Calculations on a Zn atom (bonded to 4 O; 2.41 Å from the defect) at interstitial H (charge -1; as a hydroxyl; nearest metals Zn at 2.4 Å, Zn at 2.4 Å, Zn at 2.5 Å, Zn at 2.6 Å and Zn at 2.6 Å) in amorphous In-Zn oxide (In:Zn = 1:5) with HSE06 on r2SCAN geometries (remark: such values missed their lab check; a learned potential made the glass; it may ionize in a larger cell; metals trap two of the electrons, and in HSE06 such forms are almost never as stable as charge +1; includes a lasting rearrangement of the glass) yield a QCC C_Q for Zn-67 of -26.4 MHz.
With LAK on r2SCAN geometries, we obtain for a Zn atom (bonded to 4 O; 1.68 Å from the defect) at an O vacancy (charge 0; the missing O was bonded to 4 Zn; nearest metals Zn at 1.7 Å, Zn at 1.8 Å, Zn at 2.0 Å, Zn at 3.1 Å and Zn at 3.3 Å) in amorphous Ga-Zn-O with Ga:Zn = 1:2 (remark: such values missed their lab check; a learned potential made the glass) a QCC C_Q for Zn-67 of -18.3 MHz.
Calculations on a Zn atom (bonded to 4 O at 1.92 to 2.09 Å) in amorphous In-Zn-O with In:Zn = 1:2 (defect-free, quenched sample 6) with r2SCAN with semicore states (remark: such values missed their lab check; a learned potential made the glass) yield a QCC C_Q for Zn-67 of -23.6 MHz.
With LAK on r2SCAN geometries, we obtain for a Zn atom (bonded to 4 O; 3.09 Å from the defect) at an O vacancy (charge +2; the missing O was bonded to 2 In and 2 Zn; nearest metals In at 2.3 Å, In at 2.6 Å, Zn at 2.7 Å, Zn at 3.0 Å and Zn at 3.1 Å) in amorphous In-Ga-Zn oxide (In:Ga:Zn = 2:1:3) (remark: such values missed their lab check; a learned potential made the glass) a QCC C_Q for Zn-67 of 17.0 MHz.
Calculations on a Zn atom (bonded to 4 O; 3.33 Å from the defect) at an O vacancy holding one H (charge -1; as H on metal; the missing O was bonded to 1 Ga and 3 Zn; nearest metals Zn at 1.7 Å, Ga at 1.7 Å, Zn at 1.8 Å, Zn at 2.1 Å and Zn at 3.7 Å) in amorphous Ga-Zn oxide (Ga:Zn = 1:1) with DFT-r2SCAN (remark: such values missed their lab check; a learned potential made the glass; it may ionize in a larger cell; metals trap two of the electrons) yield a QCC C_Q for Zn-67 of -21.0 MHz and an asymmetry ηQ of the quadrupole coupling tensor of 0.86.
Calculations on a Zn atom (bonded to 5 O; to 6 O without the defect; 2.62 Å from the defect) at an O vacancy with one H 4.2 Å away (charge -1; as H on metal; the missing O was bonded to 1 In and 3 Zn; the metals nearest to the vacant site are Ga at 1.5 Å, In at 1.8 Å, Zn at 2.5 Å, Zn at 2.6 Å and Zn at 3.3 Å) in amorphous In-Ga-Zn oxide (In:Ga:Zn = 1:1:4) with HSE06 on r2SCAN geometries (remark: such values missed their lab check; a learned potential made the glass; metals trap two of the electrons, and in HSE06 such forms are almost never as stable as charge +1) yield a QCC C_Q for Zn-67 of 20.0 MHz.
With HSE06 on r2SCAN geometries, we obtain for a Zn atom (bonded to 4 O; 3.81 Å from the defect) at an O vacancy holding one H (charge +1; as H on metal; the missing O was bonded to 1 In, 1 Ga and 1 Zn; nearest metals Ga at 1.9 Å, Zn at 2.2 Å, Zn at 2.7 Å, In at 3.0 Å and Ga at 3.7 Å) in amorphous In-Ga-Zn oxide (In:Ga:Zn = 2:1:2) (remark: such values missed their lab check; a learned potential made the glass; the sign means little, as η is near 1) a QCC C_Q for Zn-67 of 22.5 MHz.
Calculations on a Zn atom (bonded to 4 O; 3.98 Å from the defect) at an O vacancy holding one H (charge +1; as H on metal; the missing O was bonded to 3 In and 1 Zn; nearest metals Zn at 2.0 Å, In at 2.3 Å, In at 2.4 Å, In at 2.8 Å and In at 2.8 Å) in amorphous indium gallium zinc oxide with an atomic ratio of In:Ga:Zn = 5:1:6 with DFT-r2SCAN (remark: such values missed their lab check; a learned potential made the glass) yield a QCC C_Q for Zn-67 of -12.7 MHz and an asymmetry ηQ of the quadrupole coupling tensor of 0.33.
With HSE06 on r2SCAN geometries, we obtain for a Zn atom (bonded to 4 O; 2.25 Å from the defect) at an O vacancy holding two H (charge +2; as one H on metal and a hydroxyl; the missing O was bonded to 2 In and 2 Zn; nearest metals Zn at 1.9 Å, In at 2.2 Å, In at 2.5 Å, Zn at 2.6 Å and Ga at 3.3 Å) in amorphous In-Ga-Zn oxide (In:Ga:Zn = 1:1:2) (remark: such values missed their lab check; a learned potential made the glass) a QCC C_Q for Zn-67 of 22.0 MHz.
Calculations on a Zn atom (with a share of the trapped electrons; neighbours O at 1.94, 2.07 and 2.16 Å; nearest metal Zn at 2.45 Å; 4.13 Å from the defect) at interstitial H (charge -1; as a hydroxyl; nearest metals Zn at 2.5 Å, Zn at 2.6 Å, Zn at 2.7 Å, Zn at 2.8 Å and Zn at 2.9 Å) in amorphous Ga-Zn-O with Ga:Zn = 1:5 with HSE06 on r2SCAN geometries (remark: such values missed their lab check; a learned potential made the glass; metals trap two of the electrons, and in HSE06 such forms are almost never as stable as charge +1; includes a lasting rearrangement of the glass; the sign means little, as η is near 1) yield a QCC C_Q for Zn-67 of -22.9 MHz and an asymmetry ηQ of the quadrupole coupling tensor of 0.90.
With HSE06 on r2SCAN geometries, we obtain for a Zn atom (bonded to 3 O; to 4 O without the defect; 2.50 Å from the defect) at an O vacancy holding one H (charge +1; as H on metal; the missing O was bonded to 1 In and 3 Zn; nearest metals Zn at 1.8 Å, Zn at 2.0 Å, In at 2.4 Å, Zn at 2.5 Å and Zn at 3.0 Å) in amorphous In-Zn oxide (In:Zn = 1:3) (remark: such values missed their lab check; a learned potential made the glass) a QCC C_Q for Zn-67 of 45.4 MHz.
With LAK on r2SCAN geometries, we obtain for a Zn atom (bonded to 5 O at 1.99 to 2.15 Å) in amorphous indium gallium zinc oxide with an atomic ratio of In:Ga:Zn = 2:1:1 (defect-free, quenched sample 8) (remark: such values missed their lab check; a learned potential made the glass) a QCC C_Q for Zn-67 of 19.6 MHz.
With DFT-r2SCAN, we obtain for a Zn atom (bonded to 4 O; 3.29 Å from the defect) (the higher in coupling of 2 such) at an O vacancy with one H 2.0 Å away (charge -1; as H on metal; the missing O was bonded to 1 In and 3 Zn; the metals nearest to the vacant site are In at 1.6 Å, Zn at 1.9 Å, Zn at 2.1 Å, Zn at 2.6 Å and Zn at 3.3 Å) in amorphous In-Zn-O with In:Zn = 1:1 (remark: such values missed their lab check; a learned potential made the glass; it may ionize in a larger cell; metals trap two of the electrons, and in HSE06 such forms are almost never as stable as charge +1) a QCC C_Q for Zn-67 of 34.1 MHz and an asymmetry ηQ of the quadrupole coupling tensor of 0.69.
Calculations on a Zn atom (bonded to 5 O; 2.81 Å from the defect) at interstitial H (charge -1; as a hydroxyl; nearest metals Zn at 2.4 Å, Ga at 2.4 Å, In at 2.7 Å, Zn at 2.8 Å and Zn at 2.8 Å) in amorphous indium gallium zinc oxide with an atomic ratio of In:Ga:Zn = 1:3:2 with HSE06 on r2SCAN geometries (remark: such values missed their lab check; a learned potential made the glass; metals trap two of the electrons, and in HSE06 such forms are almost never as stable as charge +1) yield a QCC C_Q for Zn-67 of -21.9 MHz.
With DFT-r2SCAN, we obtain for a Zn atom (bonded to 4 O; 3.57 Å from the defect) at an O vacancy holding two H (charge 0; as two H on metals; the missing O was bonded to 2 Ga and 2 Zn; nearest metals Ga at 2.2 Å, Ga at 2.4 Å, Zn at 2.5 Å, Zn at 2.6 Å and Ga at 3.6 Å) in amorphous Ga-Zn-O with Ga:Zn = 2:1 (remark: such values missed their lab check; a learned potential made the glass) a QCC C_Q for Zn-67 of 29.6 MHz and an asymmetry ηQ of the quadrupole coupling tensor of 0.49.
With HSE06 on r2SCAN geometries, we obtain for a Zn atom (neighbours O at 1.94, 1.97 and 2.05 Å; H at 1.62 Å; nearest metal Ga at 3.10 Å; 1.62 Å from the defect) at an O vacancy with one H 3.6 Å away (charge -1; as H on metal; the missing O was bonded to 4 Zn; the metals nearest to the vacant site are Zn at 1.6 Å, In at 1.6 Å, Zn at 1.9 Å, Zn at 3.3 Å and Zn at 3.5 Å) in amorphous indium gallium zinc oxide with an atomic ratio of In:Ga:Zn = 1:3:6 (remark: such values missed their lab check; a learned potential made the glass; metals trap two of the electrons, and in HSE06 such forms are almost never as stable as charge +1) a QCC C_Q for Zn-67 of 11.2 MHz and an asymmetry ηQ of the quadrupole coupling tensor of 0.13.
Calculations on a Zn atom (bonded to 4 O; 3.86 Å from the defect) at an O vacancy holding one H (charge -1; as H on metal; the missing O was bonded to 3 In and 1 Zn; nearest metals In at 1.9 Å, Zn at 2.2 Å, In at 2.3 Å, In at 2.5 Å and Ga at 3.2 Å) in amorphous indium gallium zinc oxide with an atomic ratio of In:Ga:Zn = 4:1:1 with DFT-r2SCAN (remark: such values missed their lab check; a learned potential made the glass; it may ionize in a larger cell; metals trap two of the electrons, and in HSE06 such forms are almost never as stable as charge +1) yield a QCC C_Q for Zn-67 of -27.2 MHz and an asymmetry ηQ of the quadrupole coupling tensor of 0.66.
Calculations on a Zn atom (bonded to 4 O; 3.30 Å from the defect) at an O vacancy holding two H (charge 0; as two H on metals; the missing O was bonded to 2 In and 2 Zn; nearest metals In at 2.0 Å, Zn at 2.0 Å, Zn at 2.2 Å, In at 2.7 Å and Ga at 3.3 Å) in a-InGaZnO4 (cooling rate 3 K/ps) with DFT-r2SCAN (remark: such values missed their lab check; a learned potential made the glass) yield a QCC C_Q for Zn-67 of -17.2 MHz and an asymmetry ηQ of the quadrupole coupling tensor of 0.61.
Calculations on a Zn atom (bonded to 4 O; 3.36 Å from the defect) at interstitial H (charge -1; as H on metal; nearest metals In at 1.8 Å, In at 2.0 Å, Zn at 2.5 Å, Zn at 2.7 Å and In at 2.9 Å) in amorphous In-Ga-Zn oxide (In:Ga:Zn = 5:1:3) with HSE06 on r2SCAN geometries (remark: such values missed their lab check; a learned potential made the glass; usually not the lowest form at this charge) yield a QCC C_Q for Zn-67 of -22.5 MHz.
Calculations on a Zn atom (bonded to 4 O at 1.94 to 2.10 Å) in amorphous indium gallium zinc oxide with an atomic ratio of In:Ga:Zn = 1:4:1 (defect-free, quenched sample 8) with r2SCAN with semicore states (remark: such values missed their lab check; a learned potential made the glass) yield a QCC C_Q for Zn-67 of 22.2 MHz.
With HSE06 on r2SCAN geometries, we obtain for a Zn atom (bonded to 4 O; 3.77 Å from the defect) at an O vacancy holding two H (charge +2; as one H on metal and a hydroxyl; the missing O was bonded to 1 In and 2 Ga; nearest metals Ga at 1.9 Å, Ga at 2.2 Å, In at 2.8 Å, In at 3.4 Å and In at 3.5 Å) in amorphous indium gallium zinc oxide with an atomic ratio of In:Ga:Zn = 3:1:1 (remark: such values missed their lab check; a learned potential made the glass) a QCC C_Q for Zn-67 of -21.0 MHz.
Calculations on a Zn atom (bonded to 4 O at 1.96 to 2.00 Å) in amorphous Ga-Zn-O with Ga:Zn = 5:1 (defect-free, quenched sample 5) with LAK on r2SCAN geometries (remark: such values missed their lab check; a learned potential made the glass) yield a QCC C_Q for Zn-67 of -8.6 MHz.